Simulation summary

1. monoclinic GeH2Br2 (C2/m): MS2 computed bandgap 2.6 eV